{"compound": "VMn2Pd9", "space_group": "P4/mmm, #123", "method": "r2SCAN + SOC", "magnetic anisotropy constant [MJ/m³]": 1.02, "magnetic anisotropy energy [meV per magnetic atom]": 0.37, "magnetic anisotropy field [T]": 4.9, "magnetic hardness parameter": 2.16, "bound on the energy product [kJ/m³]": 55}
{"compound": "V2MoO8", "space_group": "C2/m, #12", "method": "HSE06 + SOC", "undoped Seebeck coefficient with scattering by density of states (600 K) [μV/K]": -708, "undoped Seebeck coefficient with scattering by density of states (900 K) [μV/K]": -471}
{"compound": "RuHBr4", "space_group": "C2/c", "method": "r2SCAN+rVV10 shifted to the HSE06 gap", "direct absorption at 589 nm [per μm]": 17}
{"compound": "ScPd6Au2", "space_group": "P4_2/mnm, #136", "method": "DFT-r2SCAN", "quadrupole coupling size (Au) [MHz]": 123, "highest NQR line (Au) [MHz]": 61.5}
{"compound": "SrPtAl", "space_group": "P4/nmm", "method": "DFT-r2SCAN", "field gradient Vzz (Pt) [×10²¹ V/m²]": -1.93, "field gradient's asymmetry (Pt)": 0.00}
{"compound": "PbFeBrCl4", "space_group": "P-1, #2", "method": "r2SCAN+U+rVV10", "hole mass (at 15° from [11−1]) [m_e]": 1.9, "hole mass (at 8° from [111]) [m_e]": 4.7, "hole mass (at 7° from [1−10]) [m_e]": 7.2}
{"compound": "Sr2Ir2Al3", "space_group": "C2/m", "method": "DFT-r2SCAN", "quadrupole coupling size (Ir) [MHz]": 537, "highest NQR line (Ir) [MHz]": 281}
{"compound": "IrBrF2", "space_group": "C2/m, #12", "system": "193Ir nuclear gamma resonance (NGR) spectrum", "method": "r2SCAN+rVV10", "quadrupole splitting (Ir) [mm/s]": 0.41, "field gradient Vzz (Ir) [×10²¹ V/m²]": 2.53, "field gradient's asymmetry (Ir)": 0.58}
{"compound": "Sc3Co2IrSn3", "space_group": "P-62m, #189", "method": "r2SCAN + SOC", "magnetic anisotropy constant [MJ/m³]": -0.34, "magnetic anisotropy energy [meV per magnetic atom]": -0.17}
{"compound": "Lu3B5O12", "space_group": "Pmna", "system": "C on O's site, site 4g at 0.25 0.66 0.25, in the growth that favours it most", "method": "r2SCAN with HSE06 band edges", "remark": "further charges may be stable", "formation energy with Fermi level at valence band top (charge +4) [eV]": -3.15, "formation energy with Fermi level at valence band top (charge +3) [eV]": -1.24}
{"compound": "Cs4Os2OCl10", "space_group": "Pbca, #61", "method": "r2SCAN+rVV10", "quadrupole coupling size (O) [MHz]": 0.144, "highest NQR line (O) [MHz]": 0.038}
{"compound": "LaHg2", "space_group": "P6/mmm, #191", "method": "DFT-r2SCAN", "field gradient Vzz (Hg) [×10²¹ V/m²]": 31.1, "field gradient's asymmetry (Hg)": 0.00}
{"compound": "Ba2Hf3O8", "space_group": "C2/m, #12", "system": "Al_Hf center, Wyckoff site 4h, x = 0, y = 0.26, z = 0.5, growth conditions giving the lowest defect formation energy", "method": "r2SCAN with HSE06 band edges", "formation energy with Fermi level in mid gap [eV]": 0.01}
{"compound": "C22H20Br2N4O6S2", "space_group": "P-1, #2", "method": "r2SCAN+rVV10 shifted to the HSE06 gap", "Abbe number": 9.4}
{"compound": "K2NiI2Br2", "space_group": "Fmmm, #69", "method": "DFT-HSE06", "computed least direct gap [eV]": 2.11, "computed band gap with spin-orbit coupling [eV]": 2.02}
{"compound": "rock-salt TiC", "experiment": "formation enthalpy -184.6 kJ/mol (NaCl type, 293 K)", "method": "r2SCANh", "energy of formation [eV/atom]": -1.01}
{"compound": "Sc6Al2N", "space_group": "Fm-3m, #225", "method": "DFT-r2SCAN", "vibrational entropy (50 K) [J/(mol K)]": 11.7, "vibrational entropy (100 K) [J/(mol K)]": 59.4, "vibrational entropy (200 K) [J/(mol K)]": 162.0, "vibrational entropy (298 K) [J/(mol K)]": 237.6, "vibrational entropy (600 K) [J/(mol K)]": 386.1, "vibrational entropy (1000 K) [J/(mol K)]": 498.6}
{"compound": "Ag3MnF7", "space_group": "Cm", "method": "r2SCAN+U", "rms displacement along one axis at 298 K (Ag) [Å]": 0.138, "rms displacement along one axis at 298 K (Mn) [Å]": 0.107, "rms displacement along one axis at 298 K (F) [Å]": 0.150}
{"compound": "V3PtC", "space_group": "R-3m", "method": "DFT-r2SCAN", "reflectance (450 nm) [%]": 55, "reflectance (550 nm) [%]": 52, "reflectance (633 nm) [%]": 54, "reflectance (650 nm) [%]": 55}
{"compound": "K2PdS2", "space_group": "Immm, #71", "system": "hole transport", "method": "HSE06 + SOC", "Seebeck coefficient at 900 K (doping 1e+18 per cm³) [μV/K]": 831, "Seebeck coefficient at 900 K (doping 1e+19 per cm³) [μV/K]": 632, "Seebeck coefficient at 900 K (doping 1e+20 per cm³) [μV/K]": 434, "Seebeck coefficient at 900 K (doping 1e+21 per cm³) [μV/K]": 238}
{"compound": "cubic lead telluride (100)/tetragonal barium triselenide (001) heterojunction", "method": "r2SCAN+rVV10 with HSE06 band edges", "remark": "this method missed its lab check", "conduction offset (film less substrate) [eV]": -0.25}
{"compound": "Mg2Pt2Zn3", "space_group": "C2/m, #12", "method": "DFT-r2SCAN", "field gradient Vzz (Pt) [×10²¹ V/m²]": 14.1, "field gradient's asymmetry (Pt)": 0.63}
{"compound": "SrIr4In6", "space_group": "I-42m, #121", "method": "DFT-r2SCAN", "quadrupole coupling size (Ir) [MHz]": 389, "highest NQR line (Ir) [MHz]": 195}
{"compound": "Ta2NiIr", "space_group": "P4/mmm, #123", "method": "DFT-r2SCAN", "field gradient's asymmetry (Ta)": 0.68}
{"compound": "MnPd4Al3", "space_group": "R-3m", "method": "r2SCAN + SOC", "magnetic anisotropy constant [MJ/m³]": 0.13, "magnetic anisotropy energy [meV per magnetic atom]": 0.094, "magnetic anisotropy field [T]": 0.75}
{"compound": "AgCdAlTe3", "space_group": "Cm", "method": "r2SCAN+rVV10", "rms displacement at 298 K (Ag, a) [Å]": 0.177, "rms displacement at 298 K (Ag, b) [Å]": 0.185, "rms displacement at 298 K (Ag, c) [Å]": 0.176, "rms displacement at 298 K (Cd, a) [Å]": 0.155, "rms displacement at 298 K (Cd, b) [Å]": 0.157, "rms displacement at 298 K (Cd, c) [Å]": 0.152}
{"compound": "CuAuTe2", "space_group": "C2/m", "method": "r2SCAN+rVV10", "quadrupole coupling size (Au) [MHz]": 452, "highest NQR line (Au) [MHz]": 226}
{"compound": "Sr2Ni2Ge", "space_group": "R-3m, #166", "method": "r2SCAN+rVV10", "net moment [μB/atom]": 0.00}
{"compound": "4H-SiC", "space_group": "P63mc", "system": "N on C's site, site 2b at 1/3 2/3 0.44", "experiment": "SiC (4H, P63mc): defect level below the conduction band 0.053 eV (for N, donor, N on carbon site, thermal admittance spectroscopy)", "method": "DFT-HSE06", "remark": "further charges may be stable", "transition level above valence band (+1/0) [eV]": 3.09}
{"compound": "Cr3RuRh4", "space_group": "I4/mmm", "method": "r2SCAN + SOC", "magnetic anisotropy constant [MJ/m³]": -1.72, "magnetic anisotropy energy [meV per magnetic atom]": -0.29}
{"compound": "V4Cr3Fe2", "space_group": "P-3m1, #164", "method": "r2SCAN + SOC", "magnetic anisotropy constant [MJ/m³]": 0.20, "magnetic anisotropy energy [meV per magnetic atom]": 0.016}
{"compound": "CuAlTeSe", "space_group": "Cc, #9", "method": "GW (G0W0@r2SCAN)", "computed band gap [eV]": 2.33}